First-principles data

Formula & Symmetry & Functional & Remark & Highest Γ-point phonon frequency [cm^-1] \\
\hline
Ga2AlAs3 & P3m1, #156 & LDA & without LO-TO splitting & 370 \\